Computed values

PBEsol predicts that Ti4Cu2O (Fd-3m) has a density of states N(E) averaged over approximately E_F ± 0.4 eV of 0.896 states/eV per atom, a spin polarization ratio near the Fermi energy of -2.86 % and a max. atomic spin moment m_s of 0.080 μB.